{"compound": "Pd5B", "space_group": "P21/c", "system": "(102) surface", "method": "RPBE", "work function [eV]": 4.86}
{"compound": "(101̄1) AlB2-type chromium diboride surface", "method": "r2SCAN", "work function [eV]": 4.94, "experiment": "CrB2 (P6/mmm): work function 3.2 eV (298 K)"}
{"compound": "(010) Ti₅NbC₃ surface", "space_group": "C2/m, monoclinic", "method": "r2SCAN", "work function [eV]": 3.45}
{"compound": "(101̄0) C14 NbMn₂ surface", "method": "r2SCAN", "work function [eV]": 4.02}
{"compound": "(001) ZrSeCl surface", "space_group": "Pmmn, orthorhombic", "method": "r2SCAN+rVV10", "work function [eV]": 4.98}
{"compound": "(101̄1) CuMn₂O₆ surface", "space_group": "P3̄1m, trigonal", "method": "r2SCAN+U+rVV10", "work function [eV]": 7.19}
{"compound": "Fe4Ir", "space_group": "I4/m", "system": "(101) surface", "method": "r2SCAN", "work function [eV]": 4.20}
{"compound": "Heusler CuAuZn2", "space_group": "Fm-3m", "system": "(331) surface", "method": "r2SCAN", "work function [eV]": 4.55}
{"compound": "(100) B1 titanium(II) oxide surface", "method": "r2SCAN", "work function [eV]": 1.89, "experiment": "TiO (phase not stated): work function 4.7 eV (photoemission spectroscopy)"}
{"compound": "(103̄) V₆SiC₃ surface", "space_group": "P2₁/m, monoclinic", "method": "r2SCAN", "work function [eV]": 3.87}
{"compound": "(011̄2) Nb₇Ni₆ mu phase surface", "method": "r2SCAN", "work function [eV]": 4.34}
{"compound": "(012) NaCdBi surface", "space_group": "Pnma, orthorhombic", "method": "r2SCAN+rVV10", "work function [eV]": 3.78}
{"compound": "LaScCu2Si2", "space_group": "P-3m1", "system": "(10-13) surface", "method": "r2SCAN", "work function [eV]": 3.39}
{"compound": "(401̄) Sb₃Te₂Se₂ surface", "space_group": "C2/m, monoclinic", "method": "r2SCAN+rVV10", "work function [eV]": 4.29}
{"compound": "YHf3N", "space_group": "Pm-3m", "system": "(111) surface", "method": "r2SCAN", "work function [eV]": 3.85}
{"compound": "(101̄0) NiAs-type scandium monotelluride surface", "space_group": "P6₃/mmc, hexagonal", "method": "PBEsol", "work function [eV]": 3.75}
{"compound": "(210) ZrRhGe surface", "space_group": "Pnma, orthorhombic", "method": "r2SCAN", "work function [eV]": 4.38}
{"compound": "(101̄) K₃As₂Te₄ surface", "space_group": "C2/c, monoclinic", "method": "r2SCAN", "work function [eV]": 4.75}
{"compound": "HfNb6Mo2", "space_group": "C2/m", "system": "(203) surface", "method": "r2SCAN", "work function [eV]": 4.52}
{"compound": "(001) Gd₂RuGa₄Sn₂ surface", "space_group": "I4/mmm, tetragonal", "method": "r2SCAN", "work function [eV]": 3.71}
{"compound": "LaAu2In3", "space_group": "C2/m", "system": "(201) surface", "method": "r2SCAN", "work function [eV]": 3.41}
{"compound": "(310) WIr₂ surface", "space_group": "Cmcm, orthorhombic", "method": "r2SCAN", "work function [eV]": 4.92}
{"compound": "(123) Y₃Cu₂Ga₉ surface", "space_group": "Immm, orthorhombic", "method": "r2SCAN", "work function [eV]": 4.15}
{"compound": "(112) ZrPt₂Si₂ surface", "space_group": "I4/mmm, tetragonal", "method": "r2SCAN", "work function [eV]": 4.69}